Ni substituting for Rh at the Σ3 (112)[1-10] symmetric tilt grain boundary in RhAl with the CsCl structure, solute swapped for a Rh atom 1.4 Å from the plane of the boundary, one per 0.87 nm² of boundary area / DFT (r2SCAN) (remark: not checked against measurements) / bulk-to-segregation-site energy difference for the solute, substitutional in bulk RhAl as reference (negative = exothermic segregation): -0.40 eV